{"compound": "Pd2Mg3", "space_group": "P-3m1", "method": "DFT (r2SCAN)", "density of states within about 0.2 eV of the Fermi level [states/eV per atom]": 0.362}
{"compound": "NiAs-type PtSn", "space_group": "P63/mmc", "system": "ε_biax = -0.75% in the (0001) plane", "method": "HISS", "density of states within about 0.2 eV of the Fermi level [states/eV per atom]": 0.280, "mean Fermi velocity [10⁵ m/s]": 13.43, "energy relative to the unstrained cell [meV/atom]": 2.156, "mean in-plane stress, positive in tension [GPa]": -2.128}